Computed values

crystal  space group  case  experiment  method  remark  result
Hf5ZrO3 (hafnium zirconium oxide)  P31m  -  -  r2SCAN  doubtful  mean nearest-neighbour (NN) spacing 2.287 Å
GaAl2As3 (gallium aluminum arsenide)  P3m1  -  -  PBE0-1/3  -  calculated band gap 3.17 eV
Ta-Cr compound Ta3Cr  P4/mmm  ε_biax = +2% in the (100) plane  -  r2SCAN  -  lowest ω_opt(Γ) (< 0 if imaginary) 91.25 1/cm
Zn2SeTe  P-4m2  +1% uniaxial strain along [001]  unstrained ZnSe0.5Te0.5 (alloy, F-43m): band gap 2.12 eV  HSE06  -  calculated band gap 1.93 eV
Sc2BiTe (scandium bismuth telluride)  C2/m  -  -  PBEsol  -  average DOS within approximately ±0.4 eV of the Fermi level 0.563 states/eV per atom
NaMgCuSe2 (sodium magnesium copper selenide)  P2/c  -  -  MS-B86bl  doubtful  directionally averaged hole effective mass (harmonic mean) 1.087 m_e
Be2Cd2S3Se  Amm2  external pressure of 5 GPa  -  optB86b-vdW  -  atomic volume 18.9 Å3/atom
Cd4SSeTe2  R3m  -  -  mBEEF  -  calculated band gap 0.64 eV